Computed values

Within r²SCAN, Sc8ZnGa2 (space group C2/m) is found to have an average QTAIM atomic volume of Sc of 15.8 Å3, an average QTAIM atomic volume of Zn of 37.5 Å3 and an average QTAIM atomic volume of Ga of 35.9 Å3.
Within r2SCAN+rVV10, CsTlPuTe3 (space group P21/m) is found to have an average QTAIM atomic volume of Cs of 40.1 Å3, an average QTAIM atomic volume of Tl of 30.3 Å3, an average QTAIM atomic volume of Pu of 22.5 Å3 and an average QTAIM atomic volume of Te of 48.1 Å3.